Relaxed structures from a DFT study of interstitial Cu at the perfect screw dislocation in InP (F-43m)

They can include metastable forms and reference structures, such as a clean host or a free molecule. Learned potentials proposed many of the starting structures, and made any amorphous part.

The defect in the dipole's cell (CuIn288P288, charge +2, net moment 1 μB), relaxed in r2SCAN:
577
Lattice="22.1075 -20.4519 2.0873 21.4886 20.4519 -2.0897 0 0 16.707" pbc="T T T"
In 31.319 10.656 -1.025
P 14.394 9.728 -0.816
P 28.89 9.874 -0.792
In 14.388 7.169 -0.709
P 26.48 6.447 -0.585
P 21.647 9.807 -0.57
In 16.8 10.595 -0.645
In 24.052 10.687 -0.61
P 16.802 13.154 -0.626
In 26.461 14.118 -0.644
P 19.248 6.374 -0.539
In 21.648 7.253 -0.514
P 24.052 13.241 -0.545
In 19.208 14.026 -0.522
In 19.271 3.824 -0.371
P 19.187 16.581 -0.37
In 21.588 17.466 -0.338
P 28.871 -0.418 0.046
In 17.098 0.402 -0.036
In 42.372 0.42 -0.001
In 24.12 0.46 -0.012
P 21.494 20.012 -0.046
In 6.029 0.499 0.104
In 31.124 0.677 0.157
P 26.739 -3.805 0.442
In 14.697 -3.075 0.417
P 5.919 3.036 0.416
In 37.453 3.779 0.44
In 29.15 -2.953 0.563
P 35.047 2.874 0.636
P 12.347 -4.046 0.74
In 8.327 3.843 0.682
In 12.285 -6.561 0.818
P 8.329 6.41 0.789
P 31.636 -7.229 0.874
In 32.558 7.247 0.909
P 10.751 9.766 1.024
P 32.551 9.801 1.025
In 10.746 7.199 1.138
P 9.837 -7.243 1.182
In 34.05 -6.424 1.234
In 13.18 10.556 1.249
P 34.032 -3.845 1.323
In 30.077 4.021 1.338
P 30.11 6.538 1.264
In 27.679 10.729 1.325
P 13.229 2.886 1.383
P 15.615 6.332 1.413
P 27.693 13.283 1.413
P 11.154 -0.615 1.523
In 18.019 7.203 1.53
In 25.261 7.302 1.505
P 18.018 9.76 1.457
P 25.273 9.854 1.47
In 20.423 10.635 1.517
In 15.595 13.982 1.462
P 4.948 -3.779 1.635
In 36.457 -3.055 1.625
In 7.346 -2.873 1.56
In 15.623 3.775 1.585
P 22.864 6.414 1.585
P 20.421 13.19 1.563
In 22.825 14.069 1.561
P 27.722 3.041 1.668
In 22.872 3.862 1.75
P 22.798 16.62 1.73
P 20.484 2.967 1.753
P 36.368 -0.505 2.022
In 13.46 0.38 2.009
P 18.188 -0.469 2.127
P 25.312 -0.419 2.113
In 20.57 0.425 2.088
In 38.778 0.392 2.088
In 2.386 0.458 2.071
In 27.656 0.497 2.076
P 7.247 -0.354 2.167
P 20.812 -17.486 2.393
In 23.214 -16.599 2.407
P 23.089 -3.84 2.409
In 18.275 -3.017 2.397
P 15.879 -3.894 2.532
In 25.483 -2.961 2.475
P 38.678 2.93 2.49
In 4.721 3.875 2.522
P 23.182 -14.044 2.563
In 18.345 -13.249 2.601
In 25.591 -13.179 2.647
In 20.738 -9.823 2.617
P 20.722 -7.266 2.566
In 23.127 -6.396 2.579
P 15.931 -14.118 2.704
P 18.329 -10.693 2.667
P 25.587 -10.617 2.678
P 28 -7.185 2.735
In 15.892 -6.447 2.668
P 30.456 -3.763 2.738
In 11.038 -3.017 2.699
In 27.995 -9.751 2.823
P 9.554 3.121 2.842
In 33.837 3.809 2.806
In 13.489 -9.849 2.881
P 13.487 -7.299 2.922
In 30.423 -6.355 2.917
P 33.787 6.362 2.944
In 9.491 0.587 3.092
In 31.33 10.685 3.151
P 35.303 -7.342 3.294
In 8.627 -6.322 3.315
P 11.984 6.336 3.276
In 31.171 0.663 3.404
P 31.37 3.177 3.372
In 11.988 3.766 3.398
In 28.876 7.346 3.38
P 14.395 9.731 3.375
P 28.9 9.889 3.392
P 8.665 -3.752 3.514
In 32.86 -3.079 3.47
In 14.397 7.173 3.476
In 16.803 10.591 3.536
In 26.455 14.109 3.533
P 19.234 6.361 3.64
P 26.484 6.46 3.589
P 21.64 9.801 3.608
In 24.044 10.682 3.569
P 16.807 13.149 3.559
P 24.047 13.235 3.633
P 37.703 -3.912 3.683
P 16.845 2.919 3.727
In 26.481 3.913 3.731
In 21.635 7.247 3.663
In 19.212 14.025 3.659
In 40.101 -3.025 3.825
In 3.711 -2.946 3.769
In 19.246 3.805 3.809
P 19.192 16.58 3.816
In 21.591 17.471 3.847
P 24.1 3.012 3.854
P 40.039 -0.475 4.114
P 3.545 -0.413 4.146
P 21.504 20.017 4.147
P 21.791 -0.444 4.187
P 28.972 -0.372 4.17
In 16.885 0.384 4.151
In 35.336 0.403 4.202
In 42.425 0.423 4.159
In 5.916 0.456 4.239
In 24.152 0.47 4.177
P 14.452 -0.488 4.258
P 24.427 -17.45 4.477
In 19.598 -16.639 4.508
P 19.49 -3.875 4.494
In 21.883 -2.992 4.478
P 26.731 -3.794 4.606
In 14.632 -3.032 4.594
P 33.023 -0.641 4.618
P 5.945 3.017 4.594
In 37.476 3.795 4.63
P 19.56 -14.085 4.674
P 26.801 -14.022 4.741
In 21.969 -13.209 4.659
P 21.954 -10.651 4.708
P 17.113 -7.3 4.741
P 24.353 -7.223 4.686
In 19.516 -6.428 4.652
In 29.132 -2.927 4.705
In 14.727 -13.267 4.828
In 17.124 -9.853 4.77
In 24.364 -9.785 4.752
In 26.762 -6.361 4.789
P 35.066 2.901 4.811
In 29.21 -13.178 4.93
P 14.715 -10.719 4.925
P 29.207 -10.62 4.927
P 12.193 -3.775 4.89
In 8.327 3.958 4.903
P 31.638 -7.263 5.044
In 12.231 -6.364 4.988
P 8.315 6.491 4.978
In 32.558 7.242 5.077
In 31.631 -9.829 5.158
P 10.753 9.776 5.202
P 32.547 9.796 5.195
In 10.754 7.213 5.311
P 9.832 -7.206 5.364
In 34.091 -6.595 5.382
P 34.163 -4.065 5.436
P 30.121 6.486 5.428
In 30.07 3.953 5.501
In 13.183 10.551 5.451
In 27.671 10.719 5.506
P 13.211 2.824 5.598
P 15.606 6.31 5.6
P 18.016 9.753 5.639
P 25.265 9.847 5.647
P 27.674 13.268 5.596
In 15.598 13.971 5.647
In 7.367 -2.918 5.713
In 18.011 7.193 5.711
In 25.256 7.297 5.68
In 20.422 10.633 5.697
P 20.424 13.19 5.744
In 22.83 14.073 5.74
P 4.953 -3.793 5.81
In 36.52 -3.095 5.789
P 27.705 3.051 5.834
In 15.607 3.747 5.779
P 22.859 6.413 5.76
P 20.483 2.967 5.923
In 22.87 3.864 5.918
P 22.81 16.627 5.909
In 9.463 0.55 6.042
P 18.187 -0.48 6.222
P 36.582 -0.547 6.172
In 20.562 0.422 6.223
In 27.72 0.518 6.208
P 7.123 -0.413 6.296
P 25.372 -0.413 6.29
In 38.926 0.399 6.256
In 2.402 0.459 6.285
In 13.35 0.344 6.444
P 20.815 -17.487 6.57
In 23.216 -16.603 6.581
P 23.103 -3.832 6.595
In 18.262 -3.024 6.555
P 23.184 -14.049 6.739
P 15.869 -3.908 6.665
In 25.501 -2.961 6.658
P 38.697 2.923 6.669
In 4.721 3.875 6.673
In 18.35 -13.24 6.781
In 25.591 -13.181 6.825
In 20.742 -9.817 6.798
P 20.728 -7.26 6.75
In 15.889 -6.46 6.827
In 23.133 -6.391 6.76
P 15.937 -14.106 6.895
P 18.332 -10.685 6.852
P 25.579 -10.623 6.853
P 27.981 -7.217 6.904
P 30.401 -3.829 6.869
P 33.025 -0.673 6.858
In 13.485 -9.854 7.017
In 27.992 -9.781 6.994
P 13.476 -7.301 7.017
P 9.543 2.984 6.972
In 33.828 3.81 6.975
In 30.401 -6.405 7.081
In 11.042 -3.126 7.132
P 33.774 6.361 7.121
In 31.318 10.654 7.329
In 32.838 -3.209 7.395
P 35.305 -7.351 7.511
In 8.604 -6.345 7.508
P 11.968 6.337 7.45
In 28.878 7.312 7.547
P 11.149 -0.613 7.618
P 31.356 3.126 7.557
In 11.938 3.771 7.551
P 14.395 9.72 7.566
P 28.893 9.856 7.562
P 8.613 -3.79 7.729
In 31.06 0.658 7.673
In 14.388 7.163 7.658
In 16.802 10.586 7.718
In 24.049 10.688 7.748
P 16.805 13.144 7.746
In 26.459 14.119 7.716
P 19.246 6.376 7.82
P 26.479 6.45 7.763
In 21.646 7.256 7.842
P 21.645 9.809 7.789
P 24.05 13.242 7.814
In 19.209 14.021 7.84
P 37.705 -3.925 7.885
In 3.724 -2.931 7.943
P 16.88 2.931 7.911
In 26.463 3.907 7.911
In 40.1 -3.034 8.011
P 24.086 3.003 8.024
In 19.269 3.826 7.986
P 19.19 16.574 8.001
In 21.589 17.465 8.025
In 35.234 0.36 8.159
P 40.06 -0.488 8.325
P 3.632 -0.395 8.338
In 17.094 0.405 8.323
In 24.137 0.46 8.337
P 21.505 20.01 8.327
P 14.766 -0.535 8.409
P 21.758 -0.439 8.354
P 28.943 -0.43 8.376
In 42.43 0.423 8.354
In 6.032 0.5 8.46
P 24.426 -17.446 8.656
In 19.61 -16.632 8.69
P 19.472 -3.866 8.666
In 21.87 -2.987 8.652
In 21.973 -13.209 8.834
In 19.504 -6.422 8.828
P 26.746 -3.804 8.784
In 14.696 -3.075 8.773
P 5.921 3.038 8.771
In 37.435 3.749 8.797
P 19.565 -14.082 8.851
P 26.805 -14.021 8.919
P 21.958 -10.653 8.885
In 17.109 -9.847 8.949
In 24.366 -9.787 8.932
P 17.096 -7.289 8.921
P 24.355 -7.227 8.864
In 29.169 -2.993 8.899
In 14.713 -13.247 9.009
In 26.764 -6.372 8.965
P 35.008 2.832 8.967
In 8.329 3.846 9.037
In 29.208 -13.158 9.141
P 14.689 -10.69 9.102
P 29.209 -10.603 9.116
P 12.346 -4.047 9.095
P 8.33 6.414 9.144
P 31.632 -7.245 9.22
In 12.284 -6.562 9.173
In 31.637 -9.815 9.339
In 32.554 7.235 9.266
P 10.748 9.775 9.381
P 32.547 9.79 9.378
P 9.836 -7.245 9.536
In 34.059 -6.468 9.537
In 10.747 7.207 9.493
P 34.064 -3.902 9.554
P 30.117 6.475 9.604
In 13.168 10.59 9.613
P 13.229 2.888 9.74
In 30.054 3.945 9.694
In 27.684 10.715 9.68
P 15.614 6.335 9.78
P 18.018 9.76 9.822
P 25.274 9.849 9.823
P 27.695 13.272 9.766
In 15.58 13.996 9.816
In 36.471 -3.054 9.946
In 7.344 -2.872 9.917
P 11.151 -0.615 9.88
In 15.622 3.778 9.946
P 22.866 6.41 9.938
In 18.019 7.204 9.891
In 25.263 7.297 9.86
In 20.423 10.635 9.877
P 20.418 13.19 9.927
In 22.822 14.068 9.92
P 4.946 -3.778 9.995
P 27.69 3.045 10.007
P 20.486 2.964 10.105
In 22.874 3.86 10.101
P 22.795 16.619 10.094
P 36.41 -0.502 10.272
P 25.352 -0.425 10.448
In 13.458 0.381 10.365
In 20.576 0.422 10.439
In 38.812 0.382 10.397
In 2.394 0.459 10.434
In 27.691 0.522 10.397
P 18.193 -0.471 10.48
P 7.245 -0.353 10.526
P 20.821 -17.485 10.752
In 23.221 -16.596 10.763
P 23.101 -3.839 10.762
In 18.276 -3.019 10.751
In 25.501 -2.97 10.83
P 38.668 2.915 10.844
P 23.183 -14.044 10.918
P 20.723 -7.268 10.919
In 23.128 -6.397 10.933
P 15.88 -3.897 10.886
In 4.724 3.878 10.877
In 18.334 -13.26 10.956
In 25.591 -13.182 11.001
P 18.324 -10.702 11.021
P 25.582 -10.622 11.032
In 20.734 -9.827 10.971
In 15.89 -6.45 11.023
P 15.918 -14.141 11.058
P 27.986 -7.2 11.087
P 30.414 -3.81 11.077
In 11.037 -3.018 11.054
In 13.485 -9.856 11.236
In 27.989 -9.761 11.176
P 9.555 3.124 11.197
In 33.797 3.774 11.172
P 13.485 -7.305 11.275
In 30.408 -6.387 11.267
P 33.771 6.336 11.297
P 33.042 -0.534 11.447
In 9.489 0.589 11.447
In 31.329 10.675 11.505
In 32.829 -3.082 11.615
P 11.984 6.345 11.631
P 35.276 -7.299 11.659
In 8.626 -6.326 11.67
In 28.892 7.309 11.732
P 14.384 9.759 11.736
P 28.905 9.859 11.74
P 31.321 3.166 11.768
In 11.988 3.773 11.753
In 14.391 7.195 11.834
P 8.664 -3.756 11.869
P 26.488 6.452 11.942
In 16.797 10.607 11.893
In 24.047 10.677 11.923
P 16.79 13.166 11.917
In 26.457 14.106 11.884
P 37.668 -3.897 12.042
P 19.239 6.357 11.995
In 21.639 7.243 12.018
P 21.643 9.797 11.963
P 24.05 13.23 11.986
In 19.199 14.033 12.016
In 3.707 -2.945 12.128
P 16.849 2.916 12.081
In 26.475 3.909 12.102
In 40.075 -3.024 12.18
In 31.029 0.724 12.163
P 24.098 3.002 12.204
In 19.25 3.802 12.164
P 19.169 16.588 12.175
In 21.572 17.472 12.203
In 35.283 0.425 12.423
P 40.01 -0.475 12.469
P 3.543 -0.413 12.513
P 21.807 -0.448 12.532
P 28.864 -0.419 12.549
In 16.887 0.381 12.503
In 42.402 0.419 12.519
In 24.175 0.459 12.522
P 21.477 20.017 12.511
P 14.453 -0.49 12.611
In 5.914 0.458 12.599
P 24.431 -17.448 12.833
P 19.494 -3.878 12.846
In 21.887 -2.995 12.831
In 19.588 -16.643 12.861
In 14.631 -3.034 12.947
P 5.947 3.02 12.95
P 19.555 -14.089 13.028
In 21.965 -13.212 13.012
P 24.35 -7.227 13.042
In 19.514 -6.432 13.005
P 26.735 -3.802 12.968
In 37.447 3.783 12.984
P 26.805 -14.019 13.096
P 21.951 -10.654 13.062
In 17.117 -9.861 13.123
In 24.361 -9.788 13.107
P 17.111 -7.307 13.094
In 26.758 -6.369 13.147
In 29.152 -2.97 13.088
In 14.712 -13.285 13.182
P 12.192 -3.779 13.243
P 35.034 2.891 13.173
In 29.213 -13.17 13.285
P 14.708 -10.734 13.278
P 29.212 -10.611 13.281
In 12.229 -6.369 13.341
In 8.329 3.964 13.258
P 8.318 6.498 13.333
P 31.634 -7.239 13.402
In 32.553 7.228 13.441
In 31.634 -9.807 13.515
P 32.546 9.785 13.549
P 10.752 9.794 13.557
P 9.832 -7.215 13.717
In 34.062 -6.46 13.724
Cu 32.943 -0.492 13.673
In 10.756 7.228 13.665
P 34.054 -3.905 13.758
P 30.117 6.476 13.805
In 13.166 10.618 13.799
In 27.674 10.712 13.849
P 13.212 2.825 13.949
In 30.063 3.944 13.935
P 15.608 6.312 13.946
P 27.677 13.262 13.944
In 25.261 7.29 14.037
P 18.017 9.756 13.987
P 25.269 9.841 13.999
In 20.423 10.634 14.048
In 15.575 14.007 13.999
In 36.455 -3.043 14.128
In 7.368 -2.919 14.066
In 15.609 3.748 14.129
P 22.864 6.407 14.112
In 18.012 7.196 14.062
P 20.423 13.191 14.092
In 22.83 14.073 14.09
P 4.955 -3.796 14.162
P 27.69 3.049 14.202
P 20.488 2.963 14.276
In 22.877 3.857 14.275
P 22.808 16.627 14.256
In 9.465 0.552 14.397
P 36.442 -0.497 14.501
P 18.193 -0.484 14.571
In 20.57 0.417 14.569
In 38.826 0.384 14.587
In 2.381 0.458 14.644
In 27.707 0.526 14.612
P 7.125 -0.415 14.651
P 25.356 -0.414 14.655
In 13.352 0.344 14.796
P 20.809 -17.489 14.921
In 23.21 -16.605 14.933
In 18.262 -3.027 14.906
P 15.869 -3.911 15.016
P 23.103 -3.836 14.951
In 25.501 -2.96 15.017
P 38.683 2.919 15.017
In 4.718 3.875 15.026
P 23.184 -14.05 15.091
In 18.341 -13.246 15.135
P 20.725 -7.263 15.105
In 23.131 -6.394 15.116
P 15.928 -14.115 15.247
In 25.592 -13.179 15.178
P 18.328 -10.69 15.206
P 25.581 -10.621 15.207
In 20.737 -9.821 15.153
In 15.888 -6.463 15.18
In 27.994 -9.773 15.349
P 27.986 -7.209 15.263
P 30.414 -3.802 15.262
P 9.544 2.986 15.325
In 13.482 -9.859 15.371
P 13.475 -7.306 15.37
In 30.403 -6.377 15.443
In 33.769 3.78 15.376
In 11.043 -3.127 15.484
P 33.771 6.345 15.48
P 11.969 6.339 15.8
P 35.264 -7.267 15.863
In 8.605 -6.347 15.859
In 32.833 -3.103 15.851
P 33.007 -0.575 15.861
In 11.94 3.772 15.902
In 28.871 7.335 15.903
P 11.151 -0.613 15.969
P 31.328 3.072 15.979
P 8.615 -3.792 16.081
P 37.655 -3.885 16.228
In 3.722 -2.932 16.292
P 16.882 2.928 16.259
In 26.472 3.901 16.296
In 40.063 -3.02 16.365
P 24.088 3.004 16.386
In 35.225 0.376 16.642
P 39.979 -0.473 16.679
P 3.628 -0.396 16.686
P 21.744 -0.44 16.71
P 14.769 -0.536 16.759
P 24.422 -17.446 17.009
In 19.595 -16.638 17.038
P 19.468 -3.868 17.019
In 21.864 -2.988 17.003
P 19.562 -14.086 17.202
In 21.97 -13.212 17.186
P 21.957 -10.655 17.238
P 24.355 -7.229 17.22
In 19.501 -6.424 17.182
P 26.806 -14.019 17.272
In 17.106 -9.849 17.303
In 24.366 -9.788 17.285
P 17.094 -7.291 17.274
In 26.763 -6.369 17.322
In 14.704 -13.254 17.362
In 29.208 -13.154 17.495
P 14.687 -10.694 17.455
P 29.212 -10.597 17.47
In 31.638 -9.802 17.697
